First-principles data

With GLLB-SC, we obtain for R-Nb2O5 in C2/m (+1.2% uniaxial strain along [001]) a calculated Eg (direct) of 5.344 eV. Experiment gives unstrained Nb2O5 (orthorhombic, Pbam) a band gap of 3.5 eV.